crystal	system	method	remark	result
InGaZnO4 (amorphous, low density, 4.75 g/cm³)	O atom (bonded to 2 Ga and 1 Zn; 3.38 Å from the defect) at an O vacancy holding two H (charge +2; as one H on metal and a hydroxyl; the missing O was bonded to 2 In and 1 Zn; nearest metals In at 2.0 Å, Zn at 2.5 Å, Zn at 2.8 Å, Zn at 3.7 Å and Ga at 4.0 Å)	r²SCAN	such values missed their lab check; a learned potential made the glass; includes a lasting rearrangement of the glass	NQCC C_Q for ¹⁷O 4.21 MHz; quadrupolar asymmetry parameter ηQ 0.88
amorphous SiO2 with 4.1×10¹⁴ OH/cm²	bis(cyclopentadienyl)ruthenium adsorbed on a full inhibitor layer of trimethoxy(propyl)silane (bound by Si(nPr)(OMe)3 + H* → SiC5H13O2* + CH4O; 2.8 per nm²), A = 1.45 nm² per cell	transition-state theory on rev-vdW-DF2//r2SCAN+rVV10	not checked against measurements; one patch of a glass that a learned potential made; the slab has a lower form; with estimated vibrations	activation energy for molecular desorption from the Arrhenius equation at 250 °C 0.37 eV; base-10 logarithm of the rate constant for desorption of the intact molecule in s⁻¹ at 150 °C 11.8; base-10 logarithm of the rate constant for desorption of the intact molecule in s⁻¹ at 250 °C 12.7